Calculated properties

GGA-PBEsol gives the (0 1 0) HfSiO4 surface [Cmmm, #65] (6.6 Å thick film) (remark: doubtful: it includes the strain energy of another functional's geometry) a surface energy of 1.12 J/m².
GGA-PBEsol predicts that Al2In2P2AsSb [Pmm2] has a hole effective mass mh* harmonically averaged over directions of 0.152 m_e, a G_Hill of 32.16 GPa, a VRH-averaged elastic modulus E of 82.72 GPa, a highest Γ-point phonon frequency of the simulation cell of 383.1 cm^-1, a ΔH_mix relative to In4P2AsSb (Pmm2) and Al4P2AsSb (Pmm2) of 11.51 meV/atom and a Poisson's ratio (Hill) of 0.286.
r²SCAN predicts that the (1 1 0) CaSrN surface [P2/m, #10] (6.3 Å thick film) has a surface energy of 0.59 J/m².
PBE+D3(BJ) gives a neutral Sb_As center in ordered InSb0.75As0.25 [P-43m, #215] (32-site supercell, all Δμ = 0 relative to the elemental phases) (remark: doubtful: it includes the strain energy of another functional's geometry) an energy of formation of 0.19 eV.
r²SCAN gives Nb3As [Pm-3n, #223] a N(E) within ~0.4 eV of EF of 0.514 states/eV per atom.
r²SCAN gives a neutral B_i center in Zn2Pt [Fm-3m, #225] (in the zinc-rich limit, using a cell of 24 atoms) (remark: doubtful) an energy of formation of 0.63 eV.
GGA-PBEsol gives a neutral V_Ta center in WTaC [P3m1, #156] (27-atom supercell) an average nearest-neighbor outward relaxation at the defect site of 0.010 Å and a largest atomic shift in the host crystal of 0.063 Å.
GGA-PBEsol gives the (1 1 0) Ru2NbTi surface [Fm-3m, #225] (6.6 Å thick film) an E_vac − EF of 4.59 eV.
LDA gives the (11-20) Al2CaSi2 surface [P-3m1, #164] (8.3 Å thick film) an electron affinity of 3.48 eV.
LDA gives a Pb_Ti center in ordered Zr0.5Ti0.5N [P4/mmm, #123] (1/8 substitution) (remark: doubtful: it includes the strain energy of another functional's geometry) a substitution energy E_sub of 6.98 eV.
LDA gives Ga2NP [P3m1, #156] a computed HOMO-LUMO energy gap ΔEHL of 0.000 eV.
GGA-PBEsol predicts that In3P2As [P-3m1, #164] has a N(E) within ~0.4 eV of EF of 0.448 states/eV per atom, a G_Hill of 37.52 GPa, a VRH-averaged elastic modulus E of 97.52 GPa, a C11 of 129.8 GPa, a C12 of 52.21 GPa and a C13 of 62.32 GPa.